Simulation summary

Formula; Space group; Theory; E_form [eV per atom]
tin carbide (Sn11C); P3m1, no. 156; r2SCAN+SOC; 0.35